DFT results

amorphous ternary oxide containing indium and gallium in a mole ratio of 1 to 5, O atom (bonded to 3 Ga; 3.16 Å from the defect) at an O vacancy holding one H (charge -1; as H on metal; the missing O was bonded to 3 Ga; nearest metals Ga at 1.8 Å, Ga at 1.8 Å, Ga at 2.6 Å, Ga at 3.4 Å and Ga at 3.5 Å) by r2SCAN (remark: not checked against measurements; a learned potential made the glass; metals trap two of the electrons, and in HSE06 such forms are almost never as stable as charge +1; includes a lasting rearrangement of the glass; without the cell's charged background, about 0.2 eV higher per unit of positive charge; with the core hole its sign may differ) -> initial-state O 1s binding-energy shift (relative to its element's mean in the defect-free film) 0.67 eV, initial-state O 1s binding-energy shift (relative to the same atom without the defect) 0.56 eV
amorphous In-Ga-Zn oxide (In:Ga:Zn = 1:1:4), O atom (bonded to 4 Zn; 3.55 Å from the defect) at an O vacancy with one H 3.4 Å away (charge -1; as H on metal; the missing O was bonded to 1 Ga and 2 Zn; the metals nearest to the vacant site are Zn at 1.6 Å, Zn at 1.7 Å, Zn at 2.1 Å, Zn at 2.2 Å and Zn at 3.3 Å) by r2SCAN (remark: not checked against measurements; a learned potential made the glass; it may ionize in a larger cell; metals trap two of the electrons, and in HSE06 such forms are almost never as stable as charge +1; includes a lasting rearrangement of the glass; without the cell's charged background, about 0.2 eV higher per unit of positive charge; with the core hole its sign may differ) -> initial-state O 1s binding-energy shift (relative to its element's mean in the defect-free film) -0.48 eV, initial-state O 1s binding-energy shift (relative to the same atom without the defect) -0.02 eV
a-Ga2O3, O atom (bonded to 3 Ga; 3.33 Å from the defect) at interstitial H (charge -1; as a hydroxyl; nearest metals Ga at 2.4 Å, Ga at 2.5 Å, Ga at 2.6 Å, Ga at 2.6 Å and Ga at 2.9 Å) by r2SCAN (remark: not checked against measurements; a learned potential made the glass; metals trap two of the electrons; includes a lasting rearrangement of the glass; without the cell's charged background, about 0.2 eV higher per unit of positive charge; with the core hole its sign may differ) -> initial-state O 1s binding-energy shift (relative to its element's mean in the defect-free film) 0.41 eV, initial-state O 1s binding-energy shift (relative to the same atom without the defect) -0.01 eV
amorphous InGaZnO4 (cooled at 270 K/ps), O atom (bonded to 2 In and 1 Ga; to 2 In, 1 Ga and 1 Zn without the defect; 2.75 Å from the defect) at interstitial H (charge +1; as a hydroxyl; nearest metals Zn at 2.6 Å, In at 2.6 Å, In at 2.7 Å, Zn at 2.9 Å and Ga at 3.2 Å) by r2SCAN (remark: not checked against measurements; a learned potential made the glass; includes a lasting rearrangement of the glass; without the cell's charged background, about 0.2 eV higher per unit of positive charge; with the core hole its sign may differ) -> initial-state O 1s binding-energy shift (relative to its element's mean in the defect-free film) -0.15 eV, initial-state O 1s binding-energy shift (relative to the same atom without the defect) -0.59 eV
amorphous indium gallium zinc oxide with an atomic ratio of In:Ga:Zn = 2:1:3, O atom (bonded to 1 In, 1 Ga and 1 Zn; 2.69 Å from the defect) at interstitial H (charge -1; as H on metal; nearest metals Zn at 1.7 Å, Zn at 1.9 Å, Zn at 2.5 Å, Zn at 2.8 Å and Zn at 3.1 Å) by r2SCAN (remark: not checked against measurements; a learned potential made the glass; usually not the lowest form at this charge; includes a lasting rearrangement of the glass; without the cell's charged background, about 0.2 eV higher per unit of positive charge; with the core hole its sign may differ) -> initial-state O 1s binding-energy shift (relative to its element's mean in the defect-free film) -0.12 eV, initial-state O 1s binding-energy shift (relative to the same atom without the defect) -0.17 eV
amorphous indium gallium zinc oxide with an atomic ratio of In:Ga:Zn = 1:2:1, O vacancy (charge +2) by r2SCAN (remark: not checked against measurements; a learned potential made the glass; without the cell's charged background, about 0.2 eV higher per unit of positive charge; with the core hole its sign may differ; some sites aren't minima in HSE06; some sites include a lasting rearrangement of the glass) -> initial-state O 1s binding-energy shift (averaged over the O within 4 Å of the defect, relative to the same atoms without it, mean over 34 sites) 0.19 eV, initial-state O 1s binding-energy shift (averaged over the O within 4 Å of the defect, relative to the same atoms without it, lowest of 34 sites) -0.02 eV, initial-state O 1s binding-energy shift (averaged over the O within 4 Å of the defect, relative to the same atoms without it, highest of 34 sites) 0.43 eV
amorphous ternary oxide containing indium and zinc in a mole ratio of 1 to 2, O atom (neighbours Zn at 1.99 Å (which has 4 O), Zn at 2.02 Å (3 O), In at 2.08 Å (4 O), Zn at 2.20 Å (4 O); 2.52 Å from the defect) at an O vacancy holding one H (charge +1; as H on metal; the missing O was bonded to 1 In and 3 Zn; nearest metals Zn at 1.7 Å, In at 1.9 Å, Zn at 2.2 Å, Zn at 2.7 Å and In at 3.3 Å) by r2SCAN (remark: not checked against measurements; a learned potential made the glass; without the cell's charged background, about 0.2 eV higher per unit of positive charge; with the core hole its sign may differ) -> initial-state O 1s binding-energy shift (relative to its element's mean in the defect-free film) 0.39 eV, initial-state O 1s binding-energy shift (relative to the same atom without the defect) 0.42 eV
amorphous ternary oxide containing gallium and zinc in a mole ratio of 5 to 1, O atom (neighbours Ga at 1.82 Å (which has 4 O), Ga at 1.94 Å (4 O), Ga at 1.94 Å (5 O); H at 2.29 Å; 2.29 Å from the defect) at an O vacancy with one H 2.2 Å away (charge -1; as H on metal; the missing O was bonded to 2 Ga and 1 Zn; the metals nearest to the vacant site are Ga at 1.4 Å, Ga at 1.6 Å, Zn at 2.4 Å, Ga at 2.7 Å and Zn at 3.1 Å) by r2SCAN (remark: not checked against measurements; a learned potential made the glass; metals trap two of the electrons; without the cell's charged background, about 0.2 eV higher per unit of positive charge; with the core hole its sign may differ) -> initial-state O 1s binding-energy shift (relative to its element's mean in the defect-free film) -0.57 eV, initial-state O 1s binding-energy shift (relative to the same atom without the defect) -0.50 eV
amorphous indium gallium zinc oxide with an atomic ratio of In:Ga:Zn = 2:3:1, O atom (bonded to 3 In and 1 Ga; 2.56 Å from the defect) at an O vacancy holding two H (charge 0; as two H on metals; the missing O was bonded to 1 In and 2 Ga; nearest metals Ga at 2.0 Å, In at 2.1 Å, Ga at 2.5 Å, In at 3.0 Å and Ga at 3.4 Å) by r2SCAN (remark: not checked against measurements; a learned potential made the glass; with the core hole its sign may differ) -> initial-state O 1s binding-energy shift (relative to its element's mean in the defect-free film) 0.37 eV, initial-state O 1s binding-energy shift (relative to the same atom without the defect) 0.33 eV
amorphous indium gallium zinc oxide with an atomic ratio of In:Ga:Zn = 4:1:1, O atom (bonded to 3 In and 1 Zn; 3.54 Å from the defect) at interstitial H (charge +1; as a hydroxyl; nearest metals In at 2.6 Å, In at 2.7 Å, In at 2.7 Å, In at 3.0 Å and In at 3.1 Å) by r2SCAN (remark: not checked against measurements; a learned potential made the glass; without the cell's charged background, about 0.2 eV higher per unit of positive charge; with the core hole its sign may differ) -> initial-state O 1s binding-energy shift (relative to its element's mean in the defect-free film) 0.00 eV, initial-state O 1s binding-energy shift (relative to the same atom without the defect) 0.21 eV
amorphous indium gallium zinc oxide with an atomic ratio of In:Ga:Zn = 3:2:1, O atom (bonded to 2 In and 1 Ga; 2.72 Å from the defect) at an O vacancy (charge +2; the missing O was bonded to 1 In and 2 Ga; nearest metals In at 2.3 Å, Ga at 2.3 Å, Ga at 2.4 Å, In at 2.9 Å and In at 3.4 Å) by r2SCAN (remark: not checked against measurements; a learned potential made the glass; includes a lasting rearrangement of the glass; without the cell's charged background, about 0.2 eV higher per unit of positive charge; with the core hole its sign may differ) -> initial-state O 1s binding-energy shift (relative to its element's mean in the defect-free film) -0.18 eV, initial-state O 1s binding-energy shift (relative to the same atom without the defect) 0.07 eV
amorphous ternary oxide containing indium and gallium in a mole ratio of 2 to 1, O atom (bonded to 3 In and 1 Ga; 2.59 Å from the defect) (the lower in shift of 2 such) at an O vacancy holding two H (charge 0; as two H on metals; the missing O was bonded to 1 In and 2 Ga; nearest metals Ga at 1.9 Å, Ga at 2.0 Å, In at 2.5 Å, In at 3.1 Å and In at 3.3 Å) by r2SCAN (remark: not checked against measurements; a learned potential made the glass; with the core hole its sign may differ) -> initial-state O 1s binding-energy shift (relative to its element's mean in the defect-free film) 0.20 eV, initial-state O 1s binding-energy shift (relative to the same atom without the defect) 0.19 eV
amorphous ternary oxide containing indium and gallium in a mole ratio of 1 to 2, O atom (bonded to 3 In and 1 Ga; 3.00 Å from the defect) at interstitial H (charge -1; as H on metal; nearest metals In at 1.8 Å, In at 1.9 Å, Ga at 2.6 Å, Ga at 3.0 Å and Ga at 3.1 Å) by r2SCAN (remark: not checked against measurements; a learned potential made the glass; usually not the lowest form at this charge; includes a lasting rearrangement of the glass; without the cell's charged background, about 0.2 eV higher per unit of positive charge; with the core hole its sign may differ) -> initial-state O 1s binding-energy shift (relative to its element's mean in the defect-free film) 0.03 eV, initial-state O 1s binding-energy shift (relative to the same atom without the defect) -0.01 eV
amorphous ternary oxide containing indium and zinc in a mole ratio of 5 to 1, O atom (bonded to 4 In; 3.41 Å from the defect) at interstitial H (charge -1; as a hydroxyl; nearest metals In at 2.6 Å, In at 2.8 Å, In at 2.8 Å, In at 2.8 Å and In at 2.8 Å) by r2SCAN (remark: not checked against measurements; a learned potential made the glass; it may ionize in a larger cell; metals trap two of the electrons, and in HSE06 such forms are almost never as stable as charge +1; includes a lasting rearrangement of the glass; without the cell's charged background, about 0.2 eV higher per unit of positive charge; with the core hole its sign may differ) -> initial-state O 1s binding-energy shift (relative to its element's mean in the defect-free film) 0.09 eV, initial-state O 1s binding-energy shift (relative to the same atom without the defect) 0.08 eV
amorphous indium gallium zinc oxide with an atomic ratio of In:Ga:Zn = 1:4:1, O atom (bonded to 3 Ga and 1 Zn; 3.33 Å from the defect) at an O vacancy holding one H (charge -1; as H on metal; the missing O was bonded to 2 Ga; nearest metals Ga at 1.9 Å, Ga at 2.3 Å, Zn at 2.6 Å, Ga at 2.9 Å and Zn at 3.0 Å) by r2SCAN (remark: not checked against measurements; a learned potential made the glass; metals trap two of the electrons, and in HSE06 such forms are almost never as stable as charge +1; without the cell's charged background, about 0.2 eV higher per unit of positive charge; with the core hole its sign may differ) -> initial-state O 1s binding-energy shift (relative to its element's mean in the defect-free film) -0.17 eV, initial-state O 1s binding-energy shift (relative to the same atom without the defect) -0.51 eV
amorphous indium gallium zinc oxide with an atomic ratio of In:Ga:Zn = 2:1:1, O atom (bonded to 1 In and 2 Zn; 3.44 Å from the defect) at an O vacancy with one H 3.1 Å away (charge -1; as H on metal; the missing O was bonded to 1 Ga and 2 Zn; the metals nearest to the vacant site are Zn at 1.6 Å, Ga at 1.6 Å, Zn at 2.2 Å, Zn at 2.6 Å and In at 3.3 Å) by r2SCAN (remark: not checked against measurements; a learned potential made the glass; the structure isn't a minimum in HSE06; it may ionize in a larger cell; metals trap two of the electrons, and in HSE06 such forms are almost never as stable as charge +1; without the cell's charged background, about 0.2 eV higher per unit of positive charge; with the core hole its sign may differ) -> initial-state O 1s binding-energy shift (relative to its element's mean in the defect-free film) -0.61 eV, initial-state O 1s binding-energy shift (relative to the same atom without the defect) 0.19 eV
amorphous ternary oxide containing indium and zinc in a mole ratio of 1 to 5, O atom (bonded to 4 Zn; 3.62 Å from the defect) at interstitial H (charge -1; as a hydroxyl; nearest metals Zn at 2.4 Å, Zn at 2.4 Å, Zn at 2.6 Å, Zn at 2.8 Å and In at 2.9 Å) by r2SCAN (remark: not checked against measurements; a learned potential made the glass; it may ionize in a larger cell; metals trap two of the electrons, and in HSE06 such forms are almost never as stable as charge +1; without the cell's charged background, about 0.2 eV higher per unit of positive charge; with the core hole its sign may differ) -> initial-state O 1s binding-energy shift (relative to its element's mean in the defect-free film) -0.04 eV, initial-state O 1s binding-energy shift (relative to the same atom without the defect) -0.03 eV
amorphous indium gallium zinc oxide with an atomic ratio of In:Ga:Zn = 5:1:6, O atom (bonded to 1 In and 2 Zn; 3.53 Å from the defect) at interstitial H (charge -1; as a hydroxyl; nearest metals Zn at 2.5 Å, Zn at 2.6 Å, Ga at 2.6 Å, Zn at 2.7 Å and Zn at 3.0 Å) by r2SCAN (remark: not checked against measurements; a learned potential made the glass; it may ionize in a larger cell; metals trap two of the electrons, and in HSE06 such forms are almost never as stable as charge +1; includes a lasting rearrangement of the glass; without the cell's charged background, about 0.2 eV higher per unit of positive charge; with the core hole its sign may differ) -> initial-state O 1s binding-energy shift (relative to its element's mean in the defect-free film) -0.45 eV, initial-state O 1s binding-energy shift (relative to the same atom without the defect) 0.09 eV
amorphous ternary oxide containing gallium and zinc in a mole ratio of 2 to 1, O atom (bonded to 1 Ga and 2 Zn; 2.50 Å from the defect) at interstitial H (charge -1; as H on metal; nearest metals Ga at 1.7 Å, Zn at 1.8 Å, Ga at 2.2 Å, Zn at 3.0 Å and Ga at 3.1 Å) by r2SCAN (remark: not checked against measurements; a learned potential made the glass; usually not the lowest form at this charge; without the cell's charged background, about 0.2 eV higher per unit of positive charge; with the core hole its sign may differ) -> initial-state O 1s binding-energy shift (relative to its element's mean in the defect-free film) -0.72 eV, initial-state O 1s binding-energy shift (relative to the same atom without the defect) -0.41 eV
amorphous ternary oxide containing gallium and zinc in a mole ratio of 1 to 1, O atom (bonded to 1 Ga and 2 Zn; 2.64 Å from the defect) at an O vacancy (charge 0; the missing O was bonded to 2 Ga and 1 Zn; nearest metals Zn at 1.4 Å, Ga at 1.7 Å, Ga at 3.0 Å, Ga at 3.1 Å and Ga at 3.4 Å) by r2SCAN (remark: not checked against measurements; a learned potential made the glass; with the core hole its sign may differ) -> initial-state O 1s binding-energy shift (relative to its element's mean in the defect-free film) -0.49 eV, initial-state O 1s binding-energy shift (relative to the same atom without the defect) -0.01 eV
amorphous ternary oxide containing gallium and zinc in a mole ratio of 1 to 5, O atom (bonded to 4 Zn; 3.40 Å from the defect) at interstitial H (charge +1; as a hydroxyl; nearest metals Zn at 2.4 Å, Zn at 2.6 Å, Zn at 3.1 Å, Ga at 3.1 Å and Zn at 3.1 Å) by r2SCAN (remark: not checked against measurements; a learned potential made the glass; without the cell's charged background, about 0.2 eV higher per unit of positive charge; with the core hole its sign may differ) -> initial-state O 1s binding-energy shift (relative to its element's mean in the defect-free film) 0.48 eV, initial-state O 1s binding-energy shift (relative to the same atom without the defect) 0.12 eV
amorphous ternary oxide containing gallium and zinc in a mole ratio of 1 to 2, O atom (bonded to 1 Ga and 3 Zn; 3.09 Å from the defect) at an O vacancy holding one H (charge +1; as H on metal; the missing O was bonded to 4 Zn; nearest metals Zn at 1.7 Å, Zn at 1.9 Å, Zn at 2.1 Å, Zn at 2.4 Å and Zn at 3.4 Å) by r2SCAN (remark: not checked against measurements; a learned potential made the glass; without the cell's charged background, about 0.2 eV higher per unit of positive charge; with the core hole its sign may differ) -> initial-state O 1s binding-energy shift (relative to its element's mean in the defect-free film) 0.41 eV, initial-state O 1s binding-energy shift (relative to the same atom without the defect) -0.01 eV
amorphous indium gallium zinc oxide with an atomic ratio of In:Ga:Zn = 5:1:3, O atom (bonded to 4 In; 3.27 Å from the defect) at interstitial H (charge -1; as H on metal; nearest metals Zn at 1.7 Å, Zn at 1.9 Å, In at 2.3 Å, Ga at 2.4 Å and Zn at 3.1 Å) by r2SCAN (remark: not checked against measurements; a learned potential made the glass; usually not the lowest form at this charge; without the cell's charged background, about 0.2 eV higher per unit of positive charge; with the core hole its sign may differ) -> initial-state O 1s binding-energy shift (relative to its element's mean in the defect-free film) -0.28 eV, initial-state O 1s binding-energy shift (relative to the same atom without the defect) -0.30 eV
amorphous ternary oxide containing indium and gallium in a mole ratio of 3 to 1, O atom (bonded to 4 In; 3.64 Å from the defect) at an O vacancy with one H 2.3 Å away (charge -1; as H on metal; the missing O was bonded to 4 In; the metals nearest to the vacant site are Ga at 1.6 Å, In at 2.2 Å, In at 2.3 Å, In at 2.6 Å and In at 3.7 Å) by r2SCAN (remark: not checked against measurements; a learned potential made the glass; it may ionize in a larger cell; metals trap two of the electrons, and in HSE06 such forms are almost never as stable as charge +1; without the cell's charged background, about 0.2 eV higher per unit of positive charge; with the core hole its sign may differ) -> initial-state O 1s binding-energy shift (relative to its element's mean in the defect-free film) 0.21 eV, initial-state O 1s binding-energy shift (relative to the same atom without the defect) -0.20 eV